Calculated properties

According to r²SCAN, TiGePo in P4/nmm has a net magnetic moment μ of 0.00 μB/atom. At the r²SCAN+rVV10 level, Sc₂Mo₃Si₃ in I4/m shows a net magnetic moment μ of 0.00 μB/atom. According to r²SCAN, MgTcB4 in Pbam (remark: the magnetic order is undecided) has a net magnetic moment μ of 0.04 μB/atom. At the rev-vdW-DF2 level, Sr₂OsN₃ in Imm2 shows a net magnetic moment μ of 0.00 μB/atom. At the r²SCAN level, Ge₃TeI₂Br₂ in C2 shows a net magnetic moment μ of 0.00 μB/atom. At the r²SCAN+rVV10 level, KNa₂BP₂ in C2/m shows a net magnetic moment μ of 0.00 μB/atom. According to GGA-PBE, CeCu₂In in Fm3̄m has a net magnetic moment μ of 0.00 μB/atom. According to r²SCAN+rVV10, KCuZnTe2 in I-4m2 has a net magnetic moment μ of 0.00 μB/atom. At the r²SCAN level, ThCuSn in Imm2 shows a net magnetic moment μ of 0.00 μB/atom. According to GGA-PBEsol, LaPdSb in P6₃mc has a net magnetic moment μ of 0.00 μB/atom. At the r²SCAN level, Nb5B3C in Cmcm shows a net magnetic moment μ of 0.00 μB/atom. At the r²SCAN+rVV10 level, Cu2MgSnSe4 in I-42m shows a net magnetic moment μ of 0.00 μB/atom. At the r²SCAN+rVV10 level, MgSbSe₂I in C2/m shows a net magnetic moment μ of 0.00 μB/atom. At the r²SCAN level, oxyapatite (Ca₁₀O(PO₄)₆) shows a net magnetic moment μ of 0.00 μB/atom. At the HSE06+D3 level, SnSi4 in Pnma shows a net magnetic moment μ of 0.00 μB/atom. According to r²SCAN, BaTl₄ in C2/m has a net magnetic moment μ of 0.00 μB/atom.